Crystal & Space group & Case & Theory & Remark & Result \\
\hline
Ti7Hf & Im-3m & double counting: fixed, bands: pbesol, kelvin: 600 & PBEsol+DMFT at 600 K with a fixed double counting, paramagnetic & - & paramagnet's gap by DMFT 0.0 eV; mass enhancement by DMFT 1.29; electronic heat capacity coefficient γ by DMFT, per formula unit 57.9 mJ/(mol K²); paramagnet's largest lasting local moment along one axis by DMFT 0.42 μB; largest instantaneous local moment along one axis by DMFT 1.72 μB \\
MgBa3Te4 & P2/m & - & r2SCAN & - & volume 42.1 Å³/atom \\
InZn2O4 & Fd-3m & - & r2SCAN & - & volume 11.6 Å³/atom \\
Ga2Ge3N4 & P1 & - & r2SCAN & - & formation energy -0.05 eV/atom \\
Ga2InMnTi4 & P4/mmm & (110) surface plane & r2SCAN & - & surface energy 1.51 J/m2 \\
Bi3CoCa8N3 & P4/mmm & - & r²SCAN+rVV10 & the magnetic order is undecided & largest atomic moment 2.12 μB; magnetisation 0.00 T; size of the spin polarisation at Fermi level 0.00 %; lead of parallel spins over the best other order -1 meV per magnetic atom \\
AlGe4 & Pmm2 & - & r2SCAN & - & magnetic moment 0.00 μB/atom \\
Pt2Ir3P2 & Pmmm & - & r²SCAN+rVV10 & - & volume 14.5 Å³/atom \\
MnLiC & Pbcm & - & r2SCAN & - & bulk modulus 91 GPa \\
Ge2SiO6 & P42/mnm & - & G0W0 with spin-orbit coupling & - & calculated band gap 5.67 eV \\
Ga2ZnSiN4 & Cmc21 & - & r2SCAN & - & formation energy -0.78 eV/atom \\
Ir2Ba2S5 & Pca21 & - & r2SCAN & - & magnetic moment 0.00 μB/atom \\
MoCs8As14S4 & C2 & start: HSE06 & GW (G0W0 from HSE06) & - & calculated band gap 1.52 eV \\
FeOBr (iron(III) oxide bromide) & Pmmn & - & r²SCAN+U+rVV10 & - & shear modulus 27 GPa; Young's modulus 67 GPa \\
Al2InBeSiN5 & P21 & (101) surface plane & r2SCAN & - & surface energy 1.88 J/m2 \\
MoOBr2 (molybdenum oxide dibromide) & P42/mcm & - & r²SCAN+U+rVV10 & - & shear modulus 26 GPa; Young's modulus 63 GPa \\